rhombohedral Bi2Te3 [R-3m], interstitial Al by hybrid DFT (HSE06) → distance from the Al atom to its nearest neighbour, Te (charge +3) 2.58 Å, distance from the Al atom to its nearest neighbour, Te (charge +1) 2.65 Å
rhombohedral antimony telluride [No. 166], substitutional Al impurity at the Sb site (AlSb) by hybrid DFT (HSE06) → distance from the Al atom to its nearest neighbour, Te (charge 0) 2.79 Å, displacement of the Al atom from the lattice site (charge 0) 0.20 Å
trigonal tellurium [No. 152], Al interstitial (Al_i) by DD-RSH-CAM → distance from the Al atom to its nearest neighbour, Te (charge +3) 2.61 Å, distance from the Al atom to its nearest neighbour, Te (charge +1) 2.60 Å, distance from the Al atom to its nearest neighbour, Te (charge 0) 2.59 Å
rhombohedral germanium telluride, Al interstitial (Al_i) by DD-RSH-CAM (remark: this charge state isn't settled) → distance from the Al atom to its nearest neighbour, Te (charge +3) 2.67 Å, distance from the Al atom to its nearest neighbour, Ge (charge +1) 2.47 Å